Calculated properties

* RbAgC2 (P4/mmm), Sr substituting for Rb, 1 in 8: HSE06 hybrid DFT (remark: doubtful: it includes the strain energy of another functional's geometry) substitution energy -0.21 eV
* rhombohedral potassium indium oxide (KInO2) (R-3m), aluminum substitutional on indium, 1 out of 7: DFT (PBEsol) substitution energy -2.65 eV
* orthorhombic Y-Pd-Cu compound Y2Pd5Cu5 (Pmmm), strontium substitutional on yttrium (18-fold site), 1 out of 4: DFT (PBEsol) substitution energy 0.99 eV
* La2Ir3PdAl4 (P-4m2), Cd substituting for Pd, 1 in 4: DFT (PBEsol) substitution energy 1.93 eV
* hexagonal Nb-Mn-Rh compound Nb2Mn3Rh (P6_3/mmc), copper substitutional on rhodium, 1 out of 6: HSE06 hybrid DFT substitution energy 1.16 eV
* trigonal hafnium zirconium bismuth arsenide (Hf3ZrBi2As2) (P3m1), silicon substitutional on arsenic (next to 6 Hf), 1 out of 8: PET-OMAD-S (machine-learned potential) substitution energy 0.44 eV
* tetragonal AsCd4ISe2 (I-42m), antimony substitutional on selenium, 1 out of 8: PET-MAD-S 1.6 (machine-learned potential) substitution energy 1.80 eV
* scrutinyite (O2Pb), gallium substitutional on lead, 1 out of 8: PET-OMat-S (machine-learned potential) substitution energy -0.52 eV
* AtHfN, oxygen substitutional on nitrogen in a sheet, 1 out of 8: SOGGA (remark: doubtful: it includes the strain energy of another functional's geometry) substitution energy -1.56 eV
* rhombohedral Fe-Co-Ga compound Fe4CoGa2 (R-3m), manganese substitutional on iron (next to 3 Co, 7 Fe and 4 Ga), 1 out of 16: SevenNet-0 (machine-learned potential) substitution energy 0.26 eV
* tetragonal Ba-Pt-Zn compound BaPtZn3 (I4mm), indium substitutional on zinc (5-fold site), 1 out of 15: r2SCAN+SOC substitution energy -0.22 eV
* beta-HgS, lead substitutional on mercury, 1 out of 16: HSE06 hybrid DFT substitution energy -0.06 eV